DFT results

Q: What does DFT-r2SCAN give for non-crystalline Fe$_{72}$Hf$_{12}$B$_{16}$ (at.%) (remark: a learned potential made the glass; this method failed its lab check)?
A: The vibrational thermal conductivity at 300 K is 0.67 W/(m K).